Calculated properties

At the r2SCAN level, Pt3ScSr2Ge4 (P-4m2) shows a formation energy of -0.86 eV/atom.